compound  case  method  remark  result
pristine freestanding hexagonal SiO2 bilayer with one HF molecule on it  in its well within the opening  r2SCAN+rVV10  -  COM–sheet midplane separation 0.00 angstrom; acute angle between the line from the molecule's F to its H and the sheet's normal 90 degrees; Bader charge of the molecule -0.05 e; nearest H–O distance (H in the molecule, O in the sheet) 1.84 angstrom; nearest H–Si distance (H in the molecule, Si in the sheet) 2.57 angstrom; F-H bond length in the molecule 0.949 Å
one HF molecule on free-standing graphene with a divacancy  in its physisorption well  r2SCAN+rVV10  the molecule can also react with the sheet  COM–sheet midplane separation 2.82 angstrom; COM-to-defect-center distance projected onto the sheet plane 0.77 angstrom; angle between the line from the molecule's F to its H and the normal that points away from the sheet 156 degrees; Bader charge of the molecule -0.04 e; nearest H–C distance (H in the molecule, C in the sheet) 2.10 angstrom; F-H bond length in the molecule 0.939 Å
one CO2 molecule on suspended single-layer h-BN with a tetravacancy (one N plus its three neighbors) whose 6 edge atoms are substituted with O  at the transition state for passing through  r2SCAN+rVV10  -  COM–sheet midplane separation 1.34 angstrom; COM-to-defect-center distance projected onto the sheet plane 0.07 angstrom; acute angle between the molecule's axis and the sheet's normal 4 degrees; Bader charge of the molecule -0.02 e; shortest distance from the molecule's O to the sheet's O 2.57 Å; longest C-O bond length in the molecule 1.177 Å